{"compound": "TiNiSi₂(100)", "space_group": "No. 31", "system": "thickness t = 5.7 Å", "method": "r²SCAN", "near-Fermi-level density of states (DOS, window half-width ≈ 0.2 eV) [states/eV per atom]": 0.689}
{"compound": "titanium diantimonide", "system": "(101) film, around 11 angstroms thick, outermost antimony swapped out for lead", "method": "r²SCAN", "near-Fermi-level density of states (DOS, window half-width ≈ 0.2 eV) [states/eV per atom]": 0.562}
{"compound": "WGe2", "space_group": "I4/mmm", "system": "(001) surface, 8.2 Å film", "method": "WC", "near-Fermi-level density of states (DOS, window half-width ≈ 0.2 eV) [states/eV per atom]": 0.631}
{"compound": "1T-titanium(IV) selenide", "system": "sheet, 3-layer stack", "method": "LDA", "near-Fermi-level density of states (DOS, window half-width ≈ 0.2 eV) [states/eV per atom]": 0.301}